## BN (F-43m), O_{N}–V_{N} pair, charge +1, spin 1/2, about Cs symmetry, nucleus: B with 3 N at 1.51 to 1.52 Å, 2.49 Å from the atom with the most spin, mean of 2 alike
r²SCAN on HSE06 geometries results
remark: this charge is never the stable one; in a test radical the isotropic part was over 25% off the all-electron value
isotropic hyperfine parameter a for ¹¹B: 45.1 MHz
axial part b of the boron-11 hyperfine tensor (where A∥ = a + 2b): 7.91 MHz